When Pb₂ZrNbO₆ (R3m, rhombohedral) is calculated with HSE03, the average volume per atom is 14.0 Å^3/atom.